{"compound": "monoclinic SrCuGaP₂", "space_group": "#14", "method": "r2SCAN meta-GGA", "enthalpy of formation [eV atom⁻¹]": -0.74}
{"compound": "monoclinic LiB₃O₅ (LBO)", "space_group": "#4", "method": "r2SCAN meta-GGA", "compression modulus [GPa]": 166}